Calculated properties

[harmonic transition-state theory on optB88-vdW//rev-vdW-DF2] CH₂NH₂_ads → CH₂NH_ads + H_ads on aluminum-terminated theta-phase CuAl₂(001) (remark: the same calculation in rev-vdW-DF2 missed its lab check on barriers): log10 of the forward rate constant in s⁻¹ (200 °C) = 5.6, log10 of the forward rate constant in s⁻¹ (300 °C) = 6.9, log10 of the forward rate constant in s⁻¹ (400 °C) = 7.8, log10 of the backward rate constant in s⁻¹ (300 °C, per site at unit coverages) = 0.4
[hybrid DFT (HSE06)] 4H-SiC in P63mc, O on C's site next to interstitial H, 4H polytype, charge 0, spin 1/2, on the quasi-cubic site of C, about C1 symmetry, nucleus: Si with 1 H at 1.74 Å and 3 C at 1.86 to 1.89 Å, with the most spin (remark: this charge is never the stable one; the isotropic part lacks core polarization): principal ²⁹Si hyperfine value (smallest in size) = -388 MHz, principal ²⁹Si hyperfine value (middle in size) = -391 MHz, principal ²⁹Si hyperfine value (largest in size) = -535 MHz
[transition-state theory on optB88-vdW//r2SCAN+rVV10] amorphous Si₃N₄ with 4.3 NH₂ and 4.3 NH per 100 Å² of surface, bis(cyclopentadienyl)dimethylhafnium adsorbed on a full inhibitor layer of acetylacetone (enol) (bound by Hacac + NH2* → C5H7O2* + NH3; 3.4 per nm²), 10 Pa gas pressure, 1.16 nm² cell (remark: not checked against measurements; one patch of a glass that a learned potential made; the slab has a lower form; with estimated vibrations): log10 of the equilibrium fractional coverage by the intact molecule, ignoring reactions (250 °C) = -5.9
[DFT (PBEsol)] La-doped wurtzite Al₀.₇₅Sc₀.₂₅N with La on 16.7% of cation sites, (0001) thin film, in-plane biaxial strain 0%, one Al₂₈Sc₁₂La₈N₄₈ quasirandom supercell, homogeneous ferroelectric switching along the path through the planar h-BN-like configuration (remark: the same calculation in r2SCAN+rVV10 missed its lab check; real films switch at far lower fields): intrinsic coercive field from the path's steepest slope (forward) = 22.8 MV/cm, intrinsic coercive field from the path's steepest slope (backward) = 25.7 MV/cm
[transition-state theory on RPBE with PBEsol's prefactor] lone rhodium adatom at a B step on Rh(111) whose edge has copper in every second site (remark: the same calculation in r2SCAN+rVV10 missed its lab check on barriers; the adatom is metastable, as it's lower once it enters or rearranges the surface; the added element's arrangement is assumed): rate per path of hopping along the step's foot (25 °C) = 650 s⁻¹, rate per path of hopping along the step's foot (100 °C) = 51000 s⁻¹, rate per path of hopping along the step's foot (250 °C) = 7.4e+06 s⁻¹, rate per path of hopping along the step's foot (400 °C) = 1.2e+08 s⁻¹
[HSE06 on r2SCAN geometries] melt-quenched amorphous InGaZnO₄ (quench rate 3 K/ps), O atom (bonded to 1 In, 1 Ga and 1 Zn; 3.52 Å from the defect) at an O vacancy holding two H (charge +2; as one H on metal and a hydroxyl; the missing O was bonded to 3 In and 1 Zn; nearest metals In at 2.1 Å, In at 2.1 Å, In at 2.6 Å, Zn at 2.7 Å and Ga at 3.2 Å) (remark: such values missed their lab check; a learned potential made the glass): quadrupole coupling C_Q of ¹⁷O = 3.30 MHz
[DFT (PBEsol)] bare silicon (001) surface with a 2×1 reconstruction, band of the rock of SiH3 bonded to Si (mixed with the antisymmetric Si-C stretch of C bonded to four Si; rock of SiH2 bonded to C and Si; the higher in wavenumber of 2 such; one mode per cell) at the reacting site after the step Si2H6(g) → Si2H5* + H* (at the two atoms of one dimer (bare Si and bare C)), 2.4 nm² surface cell (remark: not checked against measurements; the product may have lower forms; less sure, as it couples to atoms that were held; rough, from few k-points): infrared intensity (per cell, summed over both in-plane directions) = 230 km/mol
[DFT (PBEsol)] cubic IrAl in Pm3̄m, off-center H on the Ir site (remark: not checked against measurements): formation energy relative to that of H's most stable site (extreme Ir-rich limit, where a native defect costs no energy) = 0.23 eV, formation energy relative to that of H's most stable site (extreme Al-rich limit, where a native defect costs no energy) = 0.00 eV, formation energy relative to that of H's most stable site (chemical potentials midway between their two extremes) = 0.07 eV